Calculated properties

We ran rev-vdW-DF2 on Ru(chd)(CO)3 adsorbed on Ru(0001) precovered with 7.5 NH per nm² (1.59 nm² cell, chd: 1,3-cyclohexadiene) and found that its shortest Ru_ads–Ru_surf distance is 2.72 Å, its shortest C-Ru distance (adsorbate C, surface Ru) is 1.97 Å, its shortest O-Ru distance (adsorbate O, surface Ru) is 2.21 Å, its max. Ru-C bond length (adsorbate) is 2.25 Å, its maximum C-C bond length within the adsorbate is 1.54 Å and its max. C-O bond length (adsorbate) is 1.26 Å.